DFT results

Formula	Symmetry	System	Theory	Remark	Result	experimental value
RbMgRhCl6 (rubidium magnesium rhodium chloride)	P312, trigonal	(11-20) facet, 12.5 Å thick layer	HISS	-	theoretical smallest direct gap 3.421 eV	-
ordered Si0.5Ge0.5(010) surface	Fmmm, orthorhombic	14.3 Å layer with hydrogen surface passivation	HSEsol	-	theoretical band gap 0.92 eV	Si0.5Ge0.5 (alloy, amorphous): optical gap 1.45 eV (film, hydrogenated a-Si,Ge:H, about 50 at.% Ge, glow discharge, Tauc plot)
Sr-Zn-In compound Sr6ZnIn	C2/m, monoclinic	neutral H in an interstitial position, simulation box of 32 atoms	r²SCAN	doubtful: the average over energy may be far from the value at the Fermi level itself, and can even change the other way	density of states within about 0.4 eV of the Fermi level 0.839 states/eV per atom	-
K2ZnBr4	P21/m	Cu substituting for Zn, 25% Cu	PBEsol+D3	-	net spin moment of the cell 1 μB; largest spin moment on one atom 0.425 μB	-
hexagonal tungsten disilicide	P6222, hexagonal	W-site Au, site fraction 1/9	rev-vdW-DF2	doubtful: it includes the strain energy of another functional's geometry	substitution energy 3.80 eV	-
H6Cd2SeSBr6	P1, triclinic	-	DD-r²SCANH	-	theoretical band gap 4.80 eV	-
AgFeZr2F11 (silver iron zirconium fluoride)	C2/m, monoclinic	-	r²SCANh	doubtful	theoretical widest gap near the Fermi level 2.840 eV	-
andalusite (Al2SiO5)	-	Si-site Cu, site fraction 1/4	HSE06	-	substitution energy 10.94 eV	-
Ti-Sn compound TiSn2	Fddd, orthorhombic	neutral vacancy on the Sn sublattice (4-fold site), simulation box of 36 atoms	LDA	-	density of states within about 0.4 eV of the Fermi level 0.820 states/eV per atom	-
Ga4AlN2P3	Cm	-	PBEsol	-	theoretical band gap 0.00 eV	-
Ca-Pd-Au compound Ca5PdAu4	-	slab model of the (110) surface, ~8 Å thick	HSE06	-	work function 2.85 eV	-
Fe5Si (iron silicide)	P-3m1, trigonal	(11-20) facet, 5.9 Å thick layer	PBEsol+DMFT	-	theoretical band gap 0.00 eV	-
Ca-Ni compound CaNi2	P63/mmc, hexagonal	(10-10) facet, 8.6 Å thick layer	r²SCAN	-	density of states within about 0.2 eV of the Fermi level 1.208 states/eV per atom	-
Pd2AsTe	P21/c	-	r²SCAN+D3(BJ)	-	density of states within about 0.4 eV of the Fermi level 0.451 states/eV per atom	-
Nb3Si5C8	P3m1, trigonal	-	MS0	doubtful: it includes the strain energy of another functional's geometry	energy of formation 0.11 eV/atom	-
CaLa2Pt2	P4/mbm	(100) surface, 11.9 Å film	vdW-DF-cx	doubtful: it includes the strain energy of another functional's geometry	surface energy 1.18 J/m2	-